First-principles data

Q: What does revPBE+D3(BJ) give for As substituting for S (next to 3 In) in InGaSSe [P3m1] (1 in 8) (remark: doubtful: the moment doesn't fit the electron count, so bands are partly filled on this k-mesh)?
A: The net spin moment of the cell is 0.556 μB and the largest spin moment on one atom is 0.138 μB.

Q: What does PBE give for Zn substituting for Ga in chalcopyrite AgGaS2 [I-42d] (1 in 8) (remark: doubtful: the moment doesn't fit the electron count, so bands are partly filled on this k-mesh)?
A: The net spin moment of the cell is 0.723 μB and the largest spin moment on one atom is 0.040 μB.

Q: What does PBE give for Br substituting for Te (next to 1 Al and 3 Cr) in CuCr4AlTe8 [I-4m2] (1 in 16) (remark: doubtful: the moment doesn't fit the electron count, so bands are partly filled on this k-mesh)?
A: The net spin moment of the cell is 24.89 μB and the largest spin moment on one atom is 3.184 μB.

Task: estimate the LDA result for the point defect S_P (site 3 of 4) in Ga3Al2NP4 [R3m] (6.25% S-doped) (remark: doubtful).
Answer: net spin moment of the cell 0.011 μB and largest spin moment on one atom 0.001 μB

Q: What does LDA give for the point defect V_Cd^{×} (site 4 of 6) in Cd6SSe5 [Cm] (24-atom supercell) (remark: doubtful)?
A: The net spin moment of the cell is 0.262 μB and the largest spin moment on one atom is 0.069 μB.

Task: estimate the PBEsol result for Ti substituting for Ta (site 2 of 2) in YLuTa2O8 [P2] (1 in 4).
Answer: net spin moment of the cell 0.944 μB and largest spin moment on one atom 0.109 μB

Q: What does PBEsol give for a neutral Li vacancy (site 2 of 3) in layered Li2MnO3 [C2/m] (36-atom cell) (remark: doubtful)?
A: The net spin moment of the cell is 0.001 μB and the largest spin moment on one atom is 2.259 μB.

Task: estimate the PBE+D3(BJ) result for the point defect V_Au^{×} in BaAu2O4 [I41/a] (28-atom supercell).
Answer: net spin moment of the cell 2.999 μB and largest spin moment on one atom 0.359 μB

Task: estimate the LDA result for the point defect C_N (site 1 of 6) in Ga2AlN3 [P3m1] (16.7% C-doped) (remark: doubtful).
Answer: net spin moment of the cell 0.210 μB and largest spin moment on one atom 0.115 μB

Task: estimate the LDA result for the point defect V_Zn^{×} in ZnCd3S4 [P-43m] (32-atom supercell).
Answer: net spin moment of the cell 0.000 μB and largest spin moment on one atom 0.000 μB

Task: estimate the PBE result for Ge substituting for As in In2Al2N3As [Pm] (1 in 4) (remark: doubtful).
Answer: net spin moment of the cell 0.185 μB and largest spin moment on one atom 0.103 μB

Q: What does r2SCAN give for the point defect F_i^{×} in monoclinic hafnium(IV) oxide [P21/c] (24-atom supercell)?
A: The net spin moment of the cell is 1 μB and the largest spin moment on one atom is 0.626 μB.

Q: What does PBE+D3(BJ) give for the point defect Cd_Ga (site 4 of 4) in Ga2SeS [P3m1] (1 out of 16) (remark: doubtful)?
A: The net spin moment of the cell is 0.222 μB and the largest spin moment on one atom is 0.019 μB.

Q: What does PBE+D3 give for a neutral N vacancy in LiSrN [P42/mmc] (24-atom cell) (remark: doubtful: the moment doesn't fit the electron count, so bands are partly filled on this k-mesh)?
A: The net spin moment of the cell is 0.878 μB and the largest spin moment on one atom is 0.300 μB.

Q: What does HSE06 give for a neutral In vacancy in In2GaAs3 [Cm] (30-atom cell)?
A: The net spin moment of the cell is 3 μB and the largest spin moment on one atom is 0.336 μB.

Task: estimate the PBEsol result for a neutral Ga vacancy in ScGaN2 [R-3m] (28-atom cell) (remark: doubtful).
Answer: net spin moment of the cell 0.440 μB and largest spin moment on one atom 0.047 μB